With r2SCAN on r2SCAN+rVV10 geometries, we obtain for an O atom (bonded to C, and to Si of the surface) of intact adsorbed HCOOH on dried a-SiO₂ with strained, exposed Si atoms and 1.4 free OH groups per nm² (coverage 0.69 per nm²) (remark: one small patch, and a learned potential made the glass; the surface is metastable, as it has a lower form; at best metastable, as a reacted form is lower) a Bader charge of O (ground state) of -1.28 e.